| Formula | Space group | Method | Mean distance from the Sr site to its 18 nearest neighbours [Å] |
|---|---|---|---|
| Sr-Au-Sn compound SrAu₂Sn₂ | P2₁/m, No. 11 | r²SCAN | 3.716 |